Computed values

the gas-phase ion-pair formation e⁻ + ZrHCl2 → ZrCl2⁺ + H⁻ + e⁻ | B2GP-PLYP-D3(BJ)//ωB97X-D3(BJ) (remark: not checked against measurements) | thermochemical threshold energy at 0 K 9.74 eV
H in an interstitial site at the commensurate MoSi2(110)/TiN(111) interface, MoSi2 in its tetragonal form and TiN with N termination, Γ = 1/0.71 atoms/nm², 4:9 interface supercell, twisted by 0.1°, TiN lattice strained 0.9% and 0.6% | DFT (PBEsol) (remark: the same calculation in r2SCAN missed its lab check; an idealized interface, with no sites tried inside the TiN; the fracture surfaces are metastable) | Rice-Wang change in the work of separation per solute atom (negative if embrittling) (solute on the MoSi2 fracture surface) -0.77 eV
(0001) face of low quartz (SiO2), initially adsorbate-free and closed by Si–O–Si linkages, with HF adsorbed to an areal density of 2.8 nm⁻², reaction HF(g) → HF(surface, split or whole), 1.44 nm^2 surface supercell | rev-vdW-DF2//r2SCAN+rVV10 (remark: not checked against measurements; a rebuilt layer, which a real surface needn't reach) | mean reaction energy (from zero up to this coverage) -1.22 eV | mean reaction energy (from 1.4 per nm² up to this coverage) -1.12 eV
intact Al–O bond near the amorphous HfO2/amorphous Al2O3 interface, 0.3 Å into the amorphous Al2O3 from interface 2, total charge 0, reaction: Al-O + H2O → Al-OH + H-O | HSE06 + transition-state theory with a kT/h prefactor (remark: one path at one site in one model; not checked against measurements) | log10 of the zero-point-corrected forward rate per second (at 125 °C) 4.4 | log10 of the zero-point-corrected forward rate per second (at 400 °C) 8.1
O3* dissociation to O2* + O* at the (10-15) surface of ruthenium | rev-vdW-DF2 (remark: this method missed its lab check; it probably has a faster way to split; no saddle, as the path falls straight to the products; further bonds break past the saddle) | energy of the proposed path's top above the adsorbed reactant 0.19 eV | energy of the proposed path's top relative to the gas-phase reactant -3.82 eV
reaction AlH2(iPr-amd)* → AlH2* + iPr-amd* on Al/Co-terminated CoAl(110), iPr-amd: N,N'-diisopropylacetamidinate | harmonic transition-state theory on optB88-vdW//rev-vdW-DF2 (remark: the same calculation in rev-vdW-DF2 missed its lab check on barriers; only an estimate, as no saddle converged; further bonds break past the saddle) | log10 of the forward rate constant in s⁻¹ (200 °C) -22.7 | log10 of the forward rate constant in s⁻¹ (300 °C) -16.4 | log10 of the forward rate constant in s⁻¹ (400 °C) -12.0 | log10 of the backward rate constant in s⁻¹ (300 °C, per site at unit coverages) -3.4 | log10 of the reaction probability per collision from the gas (300 °C) -1.4
CH3OH adsorbed on Co/Si-terminated CoSi2(110) | r2SCAN+rVV10//rev-vdW-DF2 (remark: the same calculation in rev-vdW-DF2 missed its lab check on binding energies) | harmonic free energy of adsorption at 10 Pa (200 °C) 0.41 eV | harmonic free energy of adsorption at 10 Pa (300 °C) 0.64 eV | harmonic free energy of adsorption at 10 Pa (400 °C) 0.88 eV
the reaction HI* + Br* → HBr* + I* on W(110) | rev-vdW-DF2 (remark: not checked against measurements) | reaction energy (each species adsorbed separately) 0.10 eV
interstitial H near the interface of fully strained Si0.5Ge0.5 on Si(001), site 7.4 Å into the Si0.5Ge0.5 layer from interface 1, +1 charge state bonded to 1 Ge + 1 Si, -1 charge state bonded to 1 Si | HSE06 hybrid DFT (remark: one site in one model; this method missed its lab check; includes rebonding) | mass-weighted displacement ΔQ between the charge states (+1/-1) 6.4 amu^½ Å
solid Ti(C16H22N2Si)(NMe2)2 (C16H22N2Si has SMILES Cc1c(C)c(C)[c-]([Si](C)(C)[N-]c2ccccn2)c1C), P21/c molecular crystal with 4 formula units in the primitive unit cell | rev-vdW-DF2 (remark: this method missed its lab check on differences between like compounds; this functional's sublimation energies depend on the pseudopotentials) | static sublimation energy (no vibrations) 141.8 kJ/mol | sublimation enthalpy at 298 K (estimated as the static energy minus 2RT) 136.8 kJ/mol | energy to separate the crystal into unrelaxed molecules 148.0 kJ/mol | energy change of a free molecule on relaxing from its shape in the crystal -6.2 kJ/mol
aqueous cleavage of the Si-N bond of Si(OH)2-NH in the ring Si(OH)2NH(SiH2NH)3 (a cluster model of silicon nitride) by HF with H3O⁺, 3 more waters included explicitly, 1 mol dm⁻³ etchant with its components already associated, proceeds associatively | PBE0-D3(BJ)/SMD//B3LYP-D4 (remark: this method missed its lab check) | Gibbs energy of the reactant complex relative to the separated reactants (25 °C) 5.5 kJ/mol | Gibbs energy of the first transition state relative to the separated reactants (Si-F forms and H transfer, 25 °C) 27.3 kJ/mol | Gibbs energy of the intermediate relative to the separated reactants (adduct, 25 °C) -6.1 kJ/mol | Gibbs energy of the second transition state relative to the separated reactants (Si-N breaks, 25 °C) 3.3 kJ/mol | Gibbs energy of the product complex relative to the separated reactants (25 °C) -70.2 kJ/mol
HfNiP (Pnma, #62), r2SCAN-relaxed structure, b < a < c | LAK | product ρλ of resistivity and mean free path (constant mean free path, along a) 14.9 ×10⁻¹⁶ Ω m² | product ρλ of resistivity and mean free path (constant mean free path, along b) 28.5 ×10⁻¹⁶ Ω m² | product ρλ of resistivity and mean free path (constant mean free path, along c) 23.1 ×10⁻¹⁶ Ω m² | product ρλ of resistivity and mean free path (constant mean free path, from the conductivity's mean over directions) 20.6 ×10⁻¹⁶ Ω m²
amorphous 1:2:1 indium-gallium-zinc oxide, O atom (neighbours Ga at 1.89 Å (which has 3 O), Ga at 1.90 Å (5 O), Ga at 2.09 Å (5 O), Zn at 2.23 Å (5 O); 3.09 Å from the defect) at an O vacancy (charge +1; the missing O was bonded to 2 Ga and 1 Zn; nearest metals Ga at 1.7 Å, Zn at 2.0 Å, Ga at 2.6 Å, Zn at 3.4 Å and Ga at 3.5 Å) | HSE06 on r2SCAN geometries (remark: a learned potential made the glass; this form is never the stable one in HSE06) | net s spin on the atom (in its PAW sphere) 0.008 electrons | net p spin on the atom (in its PAW sphere) 0.045 electrons
amorphous 3:2:1 indium-gallium-zinc oxide, Zn atom (bonded to 4 O; 3.85 Å from the defect) at an O vacancy (charge 0; the missing O was bonded to 2 In and 2 Ga; nearest metals In at 2.1 Å, In at 2.1 Å, Ga at 2.1 Å, Ga at 2.4 Å and In at 3.5 Å) | LAK on r2SCAN geometries (remark: such values missed their lab check; a learned potential made the glass) | quadrupole coupling C_Q of ⁶⁷Zn 20.9 MHz
aluminum antimonide, B(Al), N_defect = 1E+20 cm-3, zero defect charge | r2SCAN + T-matrix and Boltzmann transport (remark: this method missed its lab check) | lattice thermal conductivity at 200 K 50.3 W/(m K) | lattice thermal conductivity at 400 K 27.1 W/(m K) | lattice thermal conductivity at 600 K 18.4 W/(m K)
N(OH)(g) dissociating to N(g) and OH(g) | PBE0-D3(BJ)//ωB97X-D3(BJ) (remark: not checked against measurements) | bond dissociation energy at 0 K 3.26 eV
germanium, B(Ge), q = -1, without phonon-carrier scattering | PBEsol (partly with r2SCAN force constants) + T-matrix and Boltzmann transport (remark: the same calculation in r2SCAN missed its lab check on dopants that give free carriers; from a small supercell, whose images affect the defect strongly; the host's gap nearly or wholly closes in this functional) | threshold defect concentration (lowering the lattice thermal conductivity at 300 K by 10%) 4e+19 cm⁻³ | threshold defect concentration (lowering the lattice thermal conductivity at 300 K by 50%) 7.7e+20 cm⁻³
chlorine substituting for oxygen in amorphous indium zinc oxide with In:Zn = 1:1, EF at CBM, vs. ½Cl2 and ½O2, original O-site coordination: 1 Zn (1.93 Å) + 3 In (2.11, 2.13, 2.62 Å) | r2SCAN meta-GGA (remark: a learned potential made the glass; not checked against measurements; one site in one model; in a larger cell the conduction band may take its electrons; includes a lasting rearrangement of the glass) | formation energy (charge -1) 3.15 eV
polar orthorhombic (Pca21) Hf0.5Zr0.5O2 with Al on 6.25% of the cation sites and compensating vacancies on 1.56% of the O sites, (001) film at -1% biaxial strain, one quasi-random Hf15Zr15Al2O63 cell | HSE06 on r2SCAN+rVV10 geometries (remark: not checked against measurements) | calculated band gap (counting any defect levels) 5.2 eV
corundum (alumina), C(O)-Ga(Al), charge -2, atom: Al with 3 O at 1.77 to 1.84 Å and 1 C at 1.99 Å, part of the defect | r2SCAN meta-GGA | Bader charge of Al (ground state) 2.46 e | change in the Bader charge of Al (from the perfect crystal) -0.06 e
TS for gas-phase activation of HI by RhCl(CO) via oxidative addition to form RhHClI(CO), reaction path with spin multiplicity 1 | ωB97X-D3(BJ) | magnitude of the imaginary frequency 634 cm-1 | total Hirshfeld charge on the first reactant's atoms -0.23 e
two-atom system of uncharged H and Li in free space, lowest-lying state found, rV(r)/(Z_1Z_2) in atomic units | scalar-relativistic r2SCAN (remark: not checked against measurements) | screening function (1.2 Å apart) -0.0430
gaseous AlMe(iBu), name: isobutyl(methyl)aluminium | ωB97M-V//ωB97X-D3(BJ) (remark: not checked against measurements) | vertical ionization energy 6.60 eV | vertical electron affinity 0.64 eV | adiabatic electron affinity 1.03 eV | anion vertical detachment energy 1.25 eV
electron-impact ion-pair formation from gas-phase FeI2(CO)2 producing FeI2(CO)⁻ and CO⁺ | B2GP-PLYP-D3(BJ)//ωB97X-D3(BJ) (remark: not checked against measurements; a ground state's spin is unsure; spin-contaminated) | thermochemical threshold energy at 0 K 11.60 eV